DFT results

Si3N4 (amorphous, 4.3 NH2 + 4.3 NH per nm²), I atom (in HfI3; bonded to Hf; one of 3 alike) of reacted HfI4 (split into HfI3 (on N) and I (on Si)), adsorption density 0.86 nm⁻² by r2SCAN on r2SCAN+rVV10 geometries (remark: one small patch, and a learned potential made the glass; the surface is metastable, as it has a lower form; other products may be lower) -> ground-state Bader charge of I -0.60 e, net Bader charge of the core-ionized iodine atom, core-hole charge included 0.07 e, screening electrons gained by the adsorbate with the core hole (Bader count, which overstates charge transfer) 0.18, range of initial-state I 3d5/2 core-level shifts among like atoms (max − min) 0.31 eV
Co at the symmetric (20-21)[1-210] tilt GB in Ru (hcp), areal solute density 1.39 atoms/nm² by DFT (PBEsol) (remark: the same calculation in r2SCAN missed its lab check) -> segregation energy at the most stable site, relative to the most stable site in bulk Ru (negative = bound) -0.34 eV
alpha-quartz SiO2 in P3221, C on Si's site next to Sn on Si's site, charge 0, C1 symmetry, atom: the defect's C, with 4 O as neighbours by DFT (r2SCAN) (remark: the structure may be metastable in r2SCAN) -> largest principal self-force constant with all other atoms frozen 40.7 eV/Å², intermediate principal value of the onsite force-constant tensor Φ_ii (all other atoms clamped) 39.6 eV/Å², smallest eigenvalue of the on-site force-constant matrix with all other atoms held fixed 36.9 eV/Å²
gas-phase reaction HfCpCl3 + Si(OSiH3)3 → HfCpCl2 + SiCl(OSiH3)3, second reactant: a molecular model of an E′ centre, which is a threefold Si with an unpaired electron; surface modeled: silica by ωB97M-V//ωB97X-D3(BJ) -> Eckart tunneling correction factor for the highest transition state at 100 °C 1, Eckart tunneling correction factor for the highest transition state at 200 °C 1, Eckart tunneling correction factor for the highest transition state at 300 °C 1, Eckart tunneling correction factor for the highest transition state at 400 °C 1
Cu2O(100) surface bearing 5.6 bridging OH groups per nm², representing the native oxide of copper, reaction [C2H5O]* + Ru(EtCp)2 → EtCp* + [C2H5O]Ru(EtCp) (Ru(EtCp)2 = bis(ethylcyclopentadienyl)ruthenium) at a full inhibitor layer of ethanol (bound by EtOH + OH* → C2H5O* + H2O; 5.6 per nm²), surface cell area 1.43 nm², p = 10 Pa by transition-state theory on rev-vdW-DF2//r2SCAN+rVV10 (remark: not checked against measurements; from a constrained structure, not a true saddle; the final products' energy is unknown; with estimated vibrations) -> log10 of the net rate per site in s⁻¹ at 150 °C, ignoring competing reactions -64.3, log10 of the net rate per site in s⁻¹ at 250 °C, ignoring competing reactions -52.1, log10 of the net rate per site in s⁻¹ at 350 °C, ignoring competing reactions -43.7
gas-phase reaction CoCl2(tmeda) + HF → CoFCl(tmeda) + HCl, tmeda: tetramethylethylenediamine by ωB97M-V//PBE0-D3(BJ) (remark: not checked against measurements) -> reaction enthalpy change, ΔH_rxn (298 K) 49.2 kJ/mol, Gibbs energy change on reaction at 298 K and 1 bar 45 kJ/mol, Gibbs energy change on reaction at 500 K and 1 bar 42 kJ/mol, Gibbs energy change on reaction at 700 K and 1 bar 39 kJ/mol
gaseous WF2Cl3⁻, triplet, anion of: trichlorodifluorotungsten by ωB97X-D3(BJ) -> Hirshfeld charge on W 0.46 e, Hirshfeld atomic charge of each F -0.24 e, minimum Hirshfeld charge on a single Cl atom -0.38 e, maximum Hirshfeld partial charge among the Cl atoms -0.23 e, net Hirshfeld spin population at the W site 1.59, Hirshfeld ρ_s per F atom 0.06
conversion of H2O2 and Si(OH)3(AsH2) to H2O and Si(OH)3(OAsH2) in an aqueous medium, purely implicit solvation in pure water, undissociated molecules at 1 M by ωB97M-V/C-PCM//B3LYP-D4 (remark: checked against only a few measurements) -> reaction Gibbs energy Δ_rG at 25 °C -389.8 kJ/mol
the gas-phase reaction ZnCl(OAc) → ZnCl + OAc by a collision-limit estimate on r2SCAN-D4//PBE0-D3(BJ) (remark: not checked against measurements) -> upper bound on log10(k∞/s⁻¹) at 200 °C -24.5, upper bound on log10(k∞/s⁻¹) at 300 °C -17.0, upper bound on log10(k∞/s⁻¹) at 400 °C -11.7
melt-quenched amorphous InGaZnO4 (quench rate 3 K/ps), O atom (bonded to 2 In and 1 Ga; 3.08 Å from the defect) at interstitial H (charge +1; as a hydroxyl; nearest metals Ga at 2.3 Å, Ga at 2.4 Å, In at 2.6 Å, Ga at 3.0 Å and Ga at 3.0 Å) by DFT (r2SCAN) (remark: not checked against measurements; a learned potential made the glass; without the cell's charged background, about 0.2 eV higher per unit of positive charge; with the core hole its sign may differ) -> O 1s binding energy shift in the initial-state approximation, relative to the O mean in the pristine film -0.11 eV, initial-state ΔBE(O 1s) vs. the same atom without the defect 0.46 eV
dipalladium silicide in P-62m, randomly distributed O interstitials, defect-to-lattice-site ratio 3.2:100, frozen ions, orientationally averaged by PBEsol + Kubo-Greenwood (remark: not checked against measurements; part may come from the host's own distortion; many defects may have changed form on relaxing; a cell changed shape, which a film might not allow) -> residual resistivity ρ_0 117 micro-ohm cm, ρ_res/c (c = defect concentration) 37 μΩ cm per % of sites
polar orthorhombic (Pca21) ZrO2 with Al on 6.25% of the cation sites, Gd on 6.25% of the cation sites and compensating vacancies on 3.12% of the O sites, stress-free, one quasi-random Zr28Al2Gd2O62 cell by hybrid DFT (HSE06) (remark: not checked against measurements; a more distorted form of the stress-free polar phase is lower) -> mean high-frequency relative permittivity 4.49